Calculated properties

crystal; symmetry; method; VB spin splitting [meV]; linear spin-splitting coefficient for holes [eV Å]; spin-splitting energy ΔE (CB) [meV]; k-linear conduction-band spin-splitting coefficient [eV Å]
Ga2I4InK; No. 10; r²SCAN+SOC; 0.00; 0.00; 0.00; 0.00
F6Fr2GaLi; No. 164; r²SCAN+SOC; 0.00; 0.00; 0.00; 0.00